First-principles data

[rev-vdW-DF2] hydroxylated α-Al2O3(0001), with 15.3 bridging OH per nm², band of the O-H stretch of OH bonded to two Al (one mode per cell) at the reacting site after the step O-H* + O-Hf(OH)3* → (O)2Hf(OH)2* + H2O (earlier: HfCl4 binds at O-H and loses Cl as HCl, then H2O replaces the grafted group's Cl with OH, releasing HCl (three times)), 1.4 nm² cell (remark: not checked against measurements; the product may have lower forms): integrated IR absorption intensity per cell, polarised along the surface normal = 7.3 km/mol
[HSE] regular Si-Si bond with added NH near the interface of SiO2 on Si0.5Ge0.5(001) strained to Si, 1.6 Å deep in Si₀.₅Ge₀.₅, measured from interface 1 (remark: one site in one model; a lower structure may be missing; not checked against measurements): free-radical NH binding energy (positive for binding), total charge 0 unchanged = 4.71 eV, binding energy (positive if bound) relative to a free NH radical, Fermi level at the VBM of Si₀.₅Ge₀.₅ = 4.71 eV, Eb relative to an isolated NH radical (positive if bound), EF at midgap of Si₀.₅Ge₀.₅ = 4.71 eV, binding energy (positive if bound) relative to a free NH radical, Fermi level at the CBM of Si₀.₅Ge₀.₅ = 4.71 eV
[DD-PBE0 on HSE06 geometries] GaN, Ir interstitial (Irᵢ), charge +2, spin 1/2, about Cs symmetry, nucleus: Ga with 3 N at 1.86 to 2.08 Å and 1 Ir at 2.33 Å, 2.33 Å from the atom with the most spin, mean of 2 alike (remark: this charge is never the stable one): ⁶⁹Ga quadrupole coupling constant = 62.1 MHz, integrated spin magnetization in the atom's Voronoi volume = 0.000 electrons
[rev-vdW-DF2] reaction SiH₃N(CH₃)₂* → SiH₂N(CH₃)₂* + H* on Ni-terminated δ-Ni₂Si(100) (axes b < a < c) precovered with 5.7 Cl per nm², slab cell with a surface area of 1.05 nm² (remark: the layer rearranges into a higher form than its reference, and a lower one may exist): breaking Si-H bond distance at the TS = 1.94 angstrom, magnitude of the TS imaginary frequency with the slab atoms held fixed = 47 1/cm, net adsorbate charge at the transition state from Bader analysis = 0.26 e, ZPE correction to the forward barrier = -0.02 eV